First-principles data

We ran DFT (PBEsol) on CuZr (#221) (+1.6% uniaxial strain along [110], other dimensions held) (remark: doubtful) and found that its net moment is 0.12 μB/atom.

We ran LDA (VWN) on FeCo2Pt (#25) (+2.4% uniaxial strain along [010]) and found that its net moment is 1.54 μB/atom.

We ran PBE+D3(BJ) on NiRhCl6 (#5) and found that its net moment is 0.12 μB/atom.

When FeCo2Pd (#12) is calculated with DFT (PBEsol), the net moment is 1.64 μB/atom.

When VSnS2Se2 (#156) is calculated with r2SCAN+rVV10, the net moment is 0.17 μB/atom.

When TiVO4 (#119) (+2.25% biaxial strain in the (110) plane) is calculated with DFT (PBE), the net moment is 0.17 μB/atom.

We ran DFT (PBE) on Fe2CoPt (#65) (on the lattice of Fe2CoNi) and found that its net moment is 1.71 μB/atom.

We ran DFT (PBE) on ordered CrTa0.5Nb0.5O4 (#44) and found that its net moment is 0.50 μB/atom.